{"compound": "a free-standing (111) film of 5 cation layers cut from polar orthorhombic (Pca21) Hf0.5Zr0.5O2", "system": "polar axis c, Hf and Zr in alternate planes, with 4 × (O added as a peroxide) on each face per 45 Å² cell", "method": "one-shot HSE06 on r²SCAN+rVV10 orbitals and geometries", "remark": "this method missed its lab check; the k-mesh can miss a band edge", "ionisation energy I from bulk E_v at the surface with positive bound charge [eV]": 8.25, "bulk-referenced ionization potential of the negatively polarized surface [eV]": 9.38}